DFT results

Q: What does rigid-ion Morse (force field) give for Ba4Zr3SnO12 [#123] (-1% equibiaxial strain in (001)) (remark: without LO-TO splitting)?
A: The highest optical phonon frequency at Γ is 887 cm^-1.

Experimentally, SrRuO3 (phase not stated) has a band gap of 0 eV (metallic, no gap).
Q: What does vdW-DF-C09 give for cubic SrRuO3 [Pm-3m]?
A: The calculated band gap E_g is 0.00 eV.

Q: What does DFT-PBE give for MgCdZnO3 [#156] (under uniaxial strain of +4.5% in the [0001] direction)?
A: The mean atomic volume is 14.0 Å3/atom.

Q: What does PBE+D3 give for Al5P2As3 [#160]?
A: The electron band mass is 0.32 m_0.